First-principles data

Compound & Symmetry & Case & Theory & Result & measured \\
\hline
oxyvanite (V$_3$O$_5$) & - & under an applied pressure of 7.5 GPa & DFT (r2SCAN) & unit cell dimension a 9.927 Å; b lattice parameter 4.930 Å; cell parameter along the c axis 6.939 Å; density ρ 4.912 g/cm3; mean nearest-neighbor separation 1.885 Å; shortest V nearest-neighbour distance 1.812 Å & V3O5 (low-temperature phase, P2/c) at ambient pressure: density = 4.72 g/cm³ (298 K, calculated from X-ray cell) \\
orthorhombic Mo$_3$Ta & Immm, orthorhombic & uniaxially strained by +2% along [001] & DFT (r2SCAN) & unit cell dimension a 3.178 Å; b lattice parameter 4.467 Å; cell parameter along the c axis 9.198 Å; density ρ 11.92 g/cm3; mean nearest-neighbor separation 2.741 Å; shortest Ta nearest-neighbour distance 2.741 Å & - \\